Simulation summary

[PBEsol+DMFT] Y2CoGe3 (Cm): largest long-lived d-shell local moment in the paramagnetic state = 0.139 μB, highest instantaneous on-site magnetic moment of the d electrons = 1.399 μB, quasiparticle mass enhancement 1/Z = 1.133
[PBEsol+DMFT] NbAl (P2_1/m): largest long-lived d-shell local moment in the paramagnetic state = 0.135 μB, highest instantaneous on-site magnetic moment of the d electrons = 1.731 μB, quasiparticle mass enhancement 1/Z = 1.101
[PBEsol+DMFT] MnZnSn (P4/nmm) (remark: not the ground state): largest long-lived d-shell local moment in the paramagnetic state = 3.123 μB, highest instantaneous on-site magnetic moment of the d electrons = 3.354 μB
[PBEsol+DMFT] Mn3Rh (Pm-3m): largest long-lived d-shell local moment in the paramagnetic state = 1.089 μB, highest instantaneous on-site magnetic moment of the d electrons = 2.344 μB, quasiparticle mass enhancement 1/Z = 2.424
[PBEsol+DMFT] TiWGe (P-62m): largest long-lived d-shell local moment in the paramagnetic state = 0.079 μB, highest instantaneous on-site magnetic moment of the d electrons = 1.584 μB, quasiparticle mass enhancement 1/Z = 1.056
[PBEsol+DMFT] epsilon-FeSi-type NiSi, -2.4% axial strain in the [111] direction: largest long-lived d-shell local moment in the paramagnetic state = 0.029 μB, highest instantaneous on-site magnetic moment of the d electrons = 0.962 μB, quasiparticle mass enhancement 1/Z = 1.113
[PBEsol+DMFT] Zr2TiS3Se3 (R3): largest long-lived d-shell local moment in the paramagnetic state = 0.018 μB, highest instantaneous on-site magnetic moment of the d electrons = 1.439 μB
[PBEsol+DMFT] ordered Ta1.5Nb0.5N (P3m1): largest long-lived d-shell local moment in the paramagnetic state = 0.000 μB, highest instantaneous on-site magnetic moment of the d electrons = 1.679 μB, quasiparticle mass enhancement 1/Z = 1.026
[PBEsol+DMFT] HfMoSi2C4 (P3m1), +1% (0001) biaxial strain: largest long-lived d-shell local moment in the paramagnetic state = 0.244 μB, highest instantaneous on-site magnetic moment of the d electrons = 1.743 μB, quasiparticle mass enhancement 1/Z = 1.200
[PBEsol+DMFT] V2CSn (R-3m): largest long-lived d-shell local moment in the paramagnetic state = 0.255 μB, highest instantaneous on-site magnetic moment of the d electrons = 1.826 μB, quasiparticle mass enhancement 1/Z = 1.263
[PBEsol+DMFT] TiNbGe (P-62m): largest long-lived d-shell local moment in the paramagnetic state = 0.125 μB, highest instantaneous on-site magnetic moment of the d electrons = 1.725 μB, quasiparticle mass enhancement 1/Z = 1.155
[PBEsol+DMFT] Ca2Rh3Zn (R-3m): largest long-lived d-shell local moment in the paramagnetic state = 0.111 μB, highest instantaneous on-site magnetic moment of the d electrons = 1.086 μB, quasiparticle mass enhancement 1/Z = 1.210